Calculated properties

4H-SiC, H interstitial defect next to vanadium on the Si site, at a cubic (k) Si lattice site, total spin moment 0 μB in the +2 charge state and 1 μB in the +1 charge state by HISS (remark: such values missed their lab check) → relaxation energy (charge +2, from the geometry of charge +1) 0.54 eV, Huang Rhys factor (charge +2, from the geometry of charge +1) 9.8, effective phonon energy (charge +2, along the +2/+1 configuration coordinate) 50 meV, relaxation energy (charge +1, from the geometry of charge +2) 0.50 eV, Huang Rhys factor (charge +1, from the geometry of charge +2) 9.9, effective phonon energy (charge +1, along the +2/+1 configuration coordinate) 45 meV